At the r2SCAN+rVV10 level, the reaction N(surface) + O2(g) → 2 O(surface) + 1/2 N2(g) on ZrN(100), starting from the clean surface, with 1.2 N per nm² each exchanged for 2 O (0.84 nm² cell) (remark: not checked against measurements) shows a mean reaction energy (from zero up to this coverage) of -5.88 eV.
At the rev-vdW-DF2//r2SCAN+rVV10 level, the reaction O(surface) + 2 HBr(g) → 2 Br(surface) + H2O(g) on hexagonal La$_2$O$_3$(0001), originally bare, after O-to-Br substitution of 0.8 O per nm² at 2 Br per replaced O (1.20 nm² cell) (remark: not checked against measurements) shows a mean reaction energy (from zero up to this coverage) of -2.42 eV.
At the RPBE//r2SCAN+rVV10 level, the reaction H(g) → H(surface) on bare Ru(10$\bar{1}$0) following hydrogen adsorption, 17.4 × 10¹⁴ cm⁻² H added (0.92 nm² cell) (remark: r2SCAN+rVV10 missed its lab check; r2SCAN+rVV10's magnetism here may be an artefact) shows a mean reaction energy (from zero up to this coverage) of -2.62 eV.
According to rev-vdW-DF2//r2SCAN+rVV10, the reaction O(surface) + 1/2 S2(g) → S(surface) + 1/2 O2(g) on initially bare tetragonal SrTiO3(001), TiO2-ended, after replacing 14.9 O per nm² by S (1.21 nm² cell) (remark: not checked against measurements; a rebuilt layer, which a real surface needn't reach) has a mean reaction energy (from zero up to this coverage) of 1.89 eV.
At the RPBE//r2SCAN+rVV10 level, the reaction NH3(g) → N(surface) + 3/2 H2(g) on bare Ag(111) following nitrogen adsorption, 4.6 × 10¹⁴ cm⁻² N added (0.86 nm² cell) (remark: r2SCAN+rVV10 missed its lab check; a rebuilt layer, which a real surface needn't reach) shows a mean reaction energy (from zero up to this coverage) of 3.95 eV.
According to HSE06//r2SCAN+rVV10, the reaction O(g) → O(surface) on O adsorbed at 3.1 per nm² on Ge(100)-(2×1) with one H terminating each dimer atom (1.28 nm² cell) (remark: r2SCAN+rVV10 missed its lab check on metals; a rebuilt layer, which a real surface needn't reach) has a mean reaction energy (from zero up to this coverage) of -5.28 eV.
According to rev-vdW-DF2//r2SCAN+rVV10, the reaction HBr(g) → HBr(surface, split or whole) on HBr-modified α-MoO$_3$(010) (5.4 molecules/nm² adsorbed on the bare surface) (1.29 nm² cell) (remark: not checked against measurements; a rebuilt layer, which a real surface needn't reach; the slab may be too thin) has a mean reaction energy (from zero up to this coverage) of -0.41 eV and a mean reaction energy (from 3.1 per nm² up to this coverage) of -0.47 eV.
According to RPBE//r2SCAN+rVV10, the reaction 1/2 Cl2(g) → Cl(surface) on rearranged bare (0001)-oriented beta-Si$_3$N$_4$ surface after adsorbing 12.0 × 10¹⁴ Cl atoms/cm² (1.50 nm² cell) (remark: not checked against measurements; a rebuilt layer, which a real surface needn't reach; its edge-sharing tetrahedra may be unusually reactive) has a mean reaction energy (from zero up to this coverage) of -1.20 eV and a mean reaction energy (from 9.3 per nm² up to this coverage) of -1.08 eV.
According to r2SCAN+rVV10, the reaction H2S(g) → S(surface) + H2(g) on initially clean Si(100)-p(2×2) with buckled dimers after adsorption of 0.8 S atoms per nm² (1.18 nm² cell) (remark: this method missed its lab check on metals) has a mean reaction energy (from zero up to this coverage) of -1.73 eV.
At the HSE06//r2SCAN+rVV10 level, the reaction O(surface) + 2 HF(g) → 2 F(surface) + H2O(g) on fluorine-modified amorphous Al$_2$O$_3$ (bare starting surface, 7.2 substitutions/nm², each replacing one O with 2 F) (1.11 nm² cell) (remark: not checked against measurements; a rebuilt layer, which a real surface needn't reach; one patch of a glass that a learned potential made; the slab may be too thin) shows a mean reaction energy (from 5.4 per nm² up to this coverage) of -1.22 eV.
At the HSE06//r2SCAN+rVV10 level, the reaction N(surface) + 3 HF(g) → 3 F(surface) + NH3(g) on GaN(10$\bar{1}$0), starting from the clean surface, with 6.1 N per nm² each exchanged for 3 F (0.99 nm² cell) (remark: not checked against measurements; a rebuilt layer, which a real surface needn't reach) shows a mean reaction energy (from zero up to this coverage) of -2.83 eV and a mean reaction energy (from 4.1 per nm² up to this coverage) of -2.13 eV.
According to r2SCAN+rVV10, the reaction 1/2 O2(g) → O(surface) on bare Rh(111) following oxygen adsorption, 16.1 × 10¹⁴ cm⁻² O added (0.75 nm² cell) (remark: this method missed its lab check; r2SCAN+rVV10's magnetism here may be an artefact) has a mean reaction energy (from zero up to this coverage) of -1.51 eV and a mean reaction energy (from 12.1 per nm² up to this coverage) of -0.74 eV.